PBEsol predicts that the band of the rock of GeH3 bonded to Ge (2 modes per cell) at the reacting site after the step Ge2H6(g) → Ge2H5* + H* (at the two atoms of one dimer (bare Ge and bare Ge)) on (2×1) Si(001) with H termination everywhere else (2.4 nm² supercell) (remark: not checked against measurements; the product may have lower forms; rough, from few k-points) has a per-cell infrared absorption intensity summed over x and y in the surface plane of 33 km/mol. PBEsol predicts that the band of the symmetric C-H stretch of CH3 bonded to N (one mode per cell) at the reacting site after the step O-H* + (O)2Hf(NEtMe)2* → (O)3Hf(NEtMe)* + HNEtMe (earlier: Hf(NEtMe)4 binds at O-H and loses NEtMe as HNEtMe, then the grafted group loses NEtMe as HNEtMe to another O-H) on amorphous SiO₂ slab bearing 4.1 OH per square nanometer of surface (1.5 nm² supercell) (remark: not checked against measurements; one small patch, and a learned potential made the glass; the product may have lower forms; rough, from few k-points) has a per-cell infrared absorption intensity summed over x and y in the surface plane of 27 km/mol. PBEsol predicts that the band of the antisymmetric deformation of CH3 bonded to three Ru (2 modes per cell) at the reacting site after the step NMe2* → NMe* + CH3* (earlier: NMe2 is adsorbed alone) on clean Ru(0001) (1.0 nm² supercell) (remark: not checked against measurements; the product may have lower forms) has an IR band intensity per simulation cell (electric field along the surface normal) of 0.0 km/mol.